AgAu2Sn2 (space group Immm) by r2SCAN => real part ε1 of the complex permittivity for 633 nm light -25, ε2 at 633 nm 16
WMo2 (space group P-1) by r2SCAN => real part ε1 of the complex permittivity for 633 nm light 4.6, ε2 at 633 nm 31